Relaxed structures from a DFT study of these cases:
- an O vacancy with added 2 H near the interface of monoclinic HfO2(001) on amorphous SiO2
- an O vacancy near the interface of monoclinic HfO2(001) on amorphous SiO2

They can include metastable forms and reference structures, such as a clean host or a free molecule. Learned potentials proposed many of the starting structures, and made any amorphous part.

A periodic cell (Hf50O177Si39, charge +2), relaxed in r2SCAN:
266
Lattice="11.4649 0 0 0.1224 11.5557 0 0 0 26.6217" pbc="T T T"
O 0.548 4.076 0.027
O 10.486 1.841 0.081
O 2.888 8.64 0.068
O 7.951 8.86 0.121
O 3.44 11.309 0.078
O 1.189 6.729 0.199
O 6.107 4.157 0.263
O 2.775 2.284 0.496
O 0.593 9.306 0.488
O 7.445 0.256 0.61
O 9.673 5.277 0.559
O 5.488 7.013 0.72
Hf 5.673 11.4 0.654
Hf 3.577 6.783 0.9
Hf 10.005 9.017 0.962
Hf 0.777 2.228 1.19
Hf 7.73 4.503 1.179
Hf 9.121 0.788 1.373
Hf 4.701 3.192 1.351
Hf 2.402 10.092 1.526
Hf 0.148 5.58 1.562
O 3.601 4.914 1.745
Hf 6.835 7.996 1.661
O 1.186 0.307 1.768
O 8.285 2.696 1.769
O 5.851 9.73 1.882
O 10.652 7.361 2.004
O 5.468 1.457 2.351
O 7.752 6.165 2.431
O 10.132 10.694 2.402
O 0.921 3.766 2.524
O 3.286 8.352 2.553
O 10.814 1.748 2.723
O 8.622 8.669 2.73
O 6.285 4.039 2.779
O 1.66 6.269 2.847
O 3.849 10.969 2.765
O 3.536 2.854 3.217
O 10.351 5.12 3.237
O 8.139 0.559 3.272
O 1.243 9.732 3.268
O 5.88 7.576 3.477
Hf 7.13 2.297 3.624
Hf 0.334 11.554 3.633
Hf 2.623 4.62 3.679
Hf 9.511 6.964 3.688
Hf 4.833 9.349 3.718
Hf 3.969 1.054 3.997
Hf 10.88 3.35 4.114
Hf 6.321 5.688 4.127
Hf 1.772 7.933 4.112
Hf 8.673 10.308 4.08
O 1.934 0.791 4.406
O 6.659 10.024 4.449
O 8.865 3.035 4.459
O 4.322 5.384 4.486
O 11.23 7.551 4.585
O 5.862 1.309 5.013
O 1.313 3.635 5.095
O 8.215 5.923 5.076
O 10.555 10.542 5.062
O 3.648 8.248 5.155
O 11.146 1.464 5.335
O 6.594 3.771 5.328
O 4.366 10.727 5.333
O 2.065 6.081 5.442
O 8.959 8.384 5.393
O 3.59 2.054 5.901
O 10.51 4.379 5.944
O 1.365 8.974 5.928
O 8.284 11.295 5.933
O 5.967 6.596 6.04
Hf 1.587 1.746 6.26
Hf 8.502 4.03 6.253
Hf 10.863 8.616 6.343
Hf 6.28 10.964 6.263
Hf 3.94 6.362 6.355
Hf 9.914 0.4 6.697
Hf 5.325 2.74 6.657
Hf 7.708 7.35 6.744
Hf 3.108 9.675 6.713
Hf 0.76 5.08 6.775
O 2.118 11.453 7.04
O 8.985 2.216 7.109
O 6.712 9.12 7.094
O 4.412 4.554 7.175
O 11.306 6.864 7.27
O 6.2 1.051 7.635
O 1.672 3.386 7.722
O 8.582 5.643 7.69
O 10.885 10.26 7.701
O 4.001 7.972 7.77
O 7.031 3.58 7.882
O 4.779 10.525 7.915
O 0.1 1.31 7.962
O 2.462 5.927 8.069
O 9.335 8.176 8.098
O 8.85 0.07 8.546
O 4.306 2.459 8.54
O 2.002 9.322 8.51
O 11.129 4.724 8.632
O 6.67 7.022 8.685
Hf 7.936 1.846 8.872
Hf 3.312 4.186 8.943
Hf 5.697 8.804 8.907
Hf 1.069 11.137 8.878
Hf 10.196 6.516 9.105
Hf 4.688 0.604 9.239
Hf 7.116 5.113 9.196
Hf 0.133 2.909 9.372
Hf 2.515 7.599 9.381
Hf 9.401 9.812 9.397
O 2.678 0.303 9.637
O 7.398 9.562 9.715
O 9.61 2.479 9.869
O 0.539 7.126 9.919
O 5.181 5 9.959
O 6.567 0.844 10.224
O 2 3.165 10.304
O 8.802 5.393 10.318
O 11.313 10.119 10.326
O 4.442 7.707 10.419
O 7.261 3.321 10.454
O 5.102 10.232 10.478
O 0.398 1.002 10.593
O 2.802 5.56 10.658
O 9.763 7.97 10.861
O 4.298 1.609 11.057
O 2.154 8.84 11.092
O 11.219 3.945 11.245
O 8.946 10.967 11.15
Hf 2.305 1.212 11.504
Hf 6.983 10.569 11.529
Hf 9.159 3.75 11.561
Hf 4.465 5.93 11.61
Hf 0.245 8.258 11.641
Hf 6.099 2.246 11.746
Hf 3.891 9.479 11.926
Hf 10.705 11.537 11.894
Hf 1.484 4.549 12.082
O 2.955 11.111 12.308
O 7.352 8.854 12.381
O 4.976 3.918 12.46
O 1.489 6.839 12.529
O 7.168 0.717 12.843
O 9.614 1.628 12.787
O 2.53 2.872 12.847
O 10.606 9.647 12.797
O 7.58 3.113 12.98
O 3.966 7.694 13.025
Hf 9.044 8.239 13.11
O 5.409 10.581 13.057
O 0.643 0.565 13.184
O 9.49 4.758 13.179
O 3.252 5.376 13.302
O 10.662 7.009 13.385
Si 3.983 3.148 13.547
O 4.794 1.663 13.588
Si 8.22 1.755 13.612
Si 2.674 6.868 13.634
O 0.574 4.733 13.78
Si 10.63 5.468 14.044
Si 5.028 0.12 14.229
O 1.501 9.792 14.279
O 8.166 6.953 14.407
Si 0.818 11.291 14.552
O 3.882 11.142 15.032
O 3.865 3.546 15.061
O 2.238 7.393 15.094
O 10.764 11.045 15.117
O 8.174 1.718 15.232
O 9.086 9.02 15.299
O 6.135 0.261 15.38
O 10.378 5.269 15.633
Si 1.618 8.81 15.593
O 1.501 0.398 15.792
Si 8.297 7.598 15.861
Si 10.347 9.787 16.049
O 0.102 8.719 16.14
Si 6.884 1.417 16.227
Si 2.947 11.163 16.336
O 5.988 2.767 16.402
Si 4.605 3.624 16.487
O 6.878 7.884 16.502
O 2.549 9.609 16.658
O 4.796 5.202 16.753
O 9.2 6.975 17.048
Si 10.341 5.812 17.15
O 3.544 3.021 17.529
O 0.309 6.445 17.534
O 9.895 10.24 17.496
O 3.469 0.375 17.58
O 7.211 0.823 17.69
O 4.657 7.73 17.701
Si 6.152 8.357 17.865
O 6.381 9.942 17.876
Si 4.304 6.16 17.973
O 10.019 4.732 18.336
O 2.743 5.992 18.258
Si 3.093 1.745 18.395
O 1.512 1.737 18.671
Si 7.023 11.153 18.743
Si 1.28 6.322 18.821
Si 9.993 10.601 19.078
O 5.168 5.646 19.233
O 10.778 0.358 19.277
O 6.743 7.753 19.256
O 8.433 10.808 19.484
O 1.293 7.712 19.618
O 3.956 1.804 19.738
Si 0.379 1.455 19.801
Si 10.751 4.375 19.776
O 0.718 5.14 19.769
O 5.877 11.429 19.833
O 10.723 9.398 19.878
O 10.996 2.803 19.989
Si 6.26 6.455 20.101
O 7.52 5.513 20.392
O 1.805 10.112 20.437
Si 0.697 8.919 20.48
Si 4.79 0.822 20.707
O 9.89 4.847 21.062
O 1.138 0.972 21.166
O 5.846 1.701 21.54
O 5.519 6.825 21.501
O 3.647 0.008 21.553
Si 8.403 5.002 21.646
Si 2.171 11.228 21.572
O 5.268 4.197 21.962
O 0.501 8.483 22.031
O 7.785 3.572 22.17
Si 6.275 2.997 22.382
Si 5.059 5.69 22.562
O 8.34 6.141 22.82
O 1.689 10.6 23.01
O 3.553 5.813 23.067
Si 0.727 9.318 23.398
O 6.067 2.493 23.917
O 5.99 5.796 23.885
O 10.765 9.788 23.973
Si 7.38 6.559 24.072
O 10.119 0.69 24.313
O 1.675 4.736 24.324
O 7.118 8.128 24.3
O 11.256 2.97 24.387
Si 3.203 5.173 24.521
O 8.268 10.403 24.496
O 3.529 1.404 24.566
O 1.334 8.38 24.57
O 10.658 5.467 24.757
Si 9.796 10.76 24.798
Si 4.794 2.422 24.883
O 4.088 3.865 24.913
Si 0.32 4.354 25.039
Si 11.089 1.603 25.18
Si 7.272 9.403 25.298
O 8.096 5.987 25.431
O 1.118 1.054 25.664
O 3.463 6.217 25.674
O 5.932 10.18 25.714
Si 9.673 6.187 25.806
Si 2.755 1.076 25.954
O 10.126 7.7 26.015
Si 1.388 8.207 26.168
O 5.199 1.815 26.358
O 9.967 10.772 26.422
